First-principles data

formula; symmetry; system; theory; remark; density of states N(E) averaged over approximately EF ± 0.4 eV [states/eV per atom]
As4 Bi1 La5; I4/mmm; neutral Bi interstitial, 30-atom host supercell; GGA-PBEsol; -; 0.241
C1 Si9 Sn2; P3m1; neutral Si-site vacancy (site 1 of 9), 36-atom host supercell; OFR2; doubtful: a label or description may not fit the structure that was computed; 0.159
Hf6 In2 Pt1; P-62m; neutral antisite In on the Hf sublattice (14-fold site), 27-atom host supercell; r2SCAN+D3(BJ); -; 0.740
In3 Ti4 W1; P4/mmm; neutral W-site vacancy, 32-atom host supercell; SCAN+rVV10; -; 0.776